Computed values

We ran PET-OMAD-S (machine-learned potential) on V5Ru [Cmmm] (+1.5% biaxial strain in the (100) plane, other dimensions held) (remark: without LO-TO splitting) and found that its highest zone-center phonon is 293 cm-1. When Sr3CaO4 [Pm-3m] is calculated with DFT-PBEsol (remark: without LO-TO splitting), the highest zone-center phonon is 336 cm-1. When La2SeO5 [Aem2] (at 4 GPa) is calculated with DFT-PBEsol (remark: without LO-TO splitting), the highest zone-center phonon is 804 cm-1. We ran EAM (force field) on Ta$_{5}$Mo [P4/mmm] (remark: without LO-TO splitting) and found that its highest zone-center phonon is 180 cm-1. We ran PET-OMat-S (machine-learned potential) on MoRu$_{2}$Co [P4/mmm] (remark: without LO-TO splitting) and found that its highest zone-center phonon is 191 cm-1. When In$_{2}$Ga$_{3}$As$_{4}$Sb [R3m] (under biaxial strain of +2% in the (0001) plane) is calculated with DFT-r2SCAN (remark: without LO-TO splitting), the highest zone-center phonon is 251 cm-1. We ran DFT (LDA) on Sc3Bi2S [Immm] (remark: without LO-TO splitting) and found that its highest zone-center phonon is 307 cm-1. When CaIrSn [P4/nmm] (biaxially strained by +3% in the (001) plane, cell otherwise fixed) is calculated with DFT-PBEsol (remark: without LO-TO splitting), the highest zone-center phonon is 194 cm-1. We ran PET-OMAD-S (machine-learned potential) on Hf$_{2}$TaC$_{2}$ [R$\bar{3}$m] (remark: without LO-TO splitting) and found that its highest zone-center phonon is 630 cm-1. When CaAg$_{4}$P$_{2}$ [Cmmm] (under biaxial strain of -1.6% in the (001) plane) is calculated with DFT-r2SCAN (remark: without LO-TO splitting), the highest zone-center phonon is 410 cm-1. We ran DFT-HSE06 on L21 TiCu$_{2}$Al (+3% uniaxial deformation along [110]) (remark: without LO-TO splitting) and found that its highest zone-center phonon is 306 cm-1. We ran DFT-HSE06 on SrCuPF [P4/nmm] (lattice fixed to that of SrCuAsF) (remark: without LO-TO splitting) and found that its highest zone-center phonon is 277 cm-1. We ran DFT-r2SCAN on nickel germanide [Pmmn] (remark: without LO-TO splitting) and found that its highest zone-center phonon is 289 cm-1. When Au3TaTe4 [P-43m] is calculated with PET-OMAD-S (machine-learned potential) (remark: without LO-TO splitting), the highest zone-center phonon is 189 cm-1. We ran DFT-PBEsol on BaIrRhC2 [I-4m2] (remark: without LO-TO splitting) and found that its highest zone-center phonon is 599 cm-1. When CsScTe$_{2}$ [P6$_{3}$/mmc] is calculated with MACE-MPA-0 (machine-learned potential) (remark: without LO-TO splitting), the highest zone-center phonon is 229 cm-1. We ran DFT-r2SCAN on CaMgAu2In2 [P-3m1] (on the lattice of SrMgAu2In2) (remark: without LO-TO splitting) and found that its highest zone-center phonon is 179 cm-1. When Sc$_{2}$TiGaC [P4/mmm] is calculated with DFT-HSE06 (remark: without LO-TO splitting), the highest zone-center phonon is 630 cm-1. When KSnFI$_{2}$ [P2$_{1}$/m] (under biaxial strain of +3% in the (001) plane) is calculated with HSE06+D3(BJ) (remark: without LO-TO splitting), the highest zone-center phonon is 412 cm-1. When Zn$_{2}$Pb$_{3}$Te$_{5}$ [I$\bar{4}$m2] (lattice fixed to that of Zn$_{2}$Hg$_{3}$Te$_{5}$) is calculated with DFT-PBEsol (remark: without LO-TO splitting), the highest zone-center phonon is 231 cm-1. When LaTiCu2Ga [I-4m2] is calculated with DFT-HSE06 (remark: without LO-TO splitting), the highest zone-center phonon is 214 cm-1. We ran DFT-PBEsol on Sc$_{3}$InAlN$_{5}$ [I4mm] (remark: without LO-TO splitting) and found that its highest zone-center phonon is 764 cm-1. When Cd$_{2}$MnI$_{5}$Cl [Cm] (-1.5% uniaxial deformation along [100]) is calculated with rVV10 (remark: without LO-TO splitting), the highest zone-center phonon is 195 cm-1. We ran LDA+U on osmium tetraphosphide [C222$_{1}$] (remark: without LO-TO splitting) and found that its highest zone-center phonon is 539 cm-1.